orthorhombic strontium aluminum arsenide (Sr3AlAs3) in Cmce, No. 64 / r2SCAN / density 4.24 g/cm³ / energy above competing phases -42 meV/atom / cohesive energy 3.79 eV/atom; vs expt.: Sr3AlAs3 (orthorhombic): density = 4.29 g/cm³ (200 K, from X-ray cell)
monoclinic lead zirconium titanium oxide (Pb8Zr5Ti3O24) in Pm, No. 6, Cu_{Zr} center / the study of a defect (r2SCAN, against HSE06's band edges) / defect's formation energy in mid-gap, under the growth that favours it 0.21 eV
monoclinic hafnium tin technetium oxide (Hf12Sn3TcO32) in C2, No. 5 / r2SCAN / bulk modulus 195 GPa
FeGa2O4 in Imma, (211) surface / r2SCAN / surface energy 1.2 J/m2